near-interface Si vacancy at nitrided SiO2 on the polar faces of 4H-SiC, 0.6 Å into the 4H-SiC from interface 1, the Si face, (0001), of 4H-SiC against nitrided SiO2, at a site bonded to 3 C + 1 N
functional: HISS
remark: one site in one model; a metastable level in HSE06; a broken-symmetry spin state; the same calculation in HSE06 missed its lab check
transition level above valence band of 4H-SiC (-1/-2): 2.61 eV